Computed values

rhombohedral La2NiMnO6 [R-3]
functional: HSE06 (on a learned potential's structures, which DFT didn't relax again where its forces were small, with any size correction from that potential's own relaxations, and in HSE06's lattice)
remark: here with no correction for the supercell's size
migration barrier for O by vacancies along the easiest path, by HSE06: 0.93 eV

K2Ti4O9 [C2/m]
functional: HSE06 (on a learned potential's structures, which DFT didn't relax again where its forces were small, with any size correction from that potential's own relaxations, and in HSE06's lattice)
migration barrier for O by vacancies along the easiest path, by HSE06: 0.76 eV